Computed values

formula, space group, method, remark, result
monoclinic I₆Mn₂Rh, "C2/m, #12", r2SCAN+U+rVV10, -, magnitude of ms(Mn) with SOC 4.58 μ_B; magnitude of ms(Rh) with SOC 0.68 μ_B
orthorhombic AlMn₃Rh₄, "Pmmm, #47", r2SCAN, -, elastic stiffness C44 81.8 GPa; elastic stiffness C55 115 GPa; elastic stiffness C66 116 GPa
HfZr2NiRh2In3, Amm2, r2SCAN, -, interband contribution to ε2 at 3 eV 17; interband contribution to ε2 at 5 eV 10
tetragonal CaPtSc, "P4/nmm, #129", r2SCAN, -, N(EF) 1.05 per eV per atom
monoclinic Ce₂N₂PuSb₂, "C2/m, #12", HSE06, "HSE06 closes the semilocal gap, though in our runs on magnetic salts it nearly always widened so narrow a gap, so its electrons may have settled in another state", calculated energy gap 0.00 eV
SrY2Zn6, P6/mmm, r2SCAN, -, elastic stiffness C11 114 GPa; elastic stiffness C12 47.2 GPa; elastic stiffness C13 45.3 GPa; elastic stiffness C33 59.6 GPa; elastic stiffness C44 24.9 GPa
triclinic F₆PtRh, "P1̄, #2", r2SCAN, -, mean Pt spin magnetic moment including the spin polarization it induces 1 μ_B
monoclinic C₁₄H₁₁O₄Rb, "C2/c, #15", r2SCAN+rVV10, -, density ρ 1.76 g/cc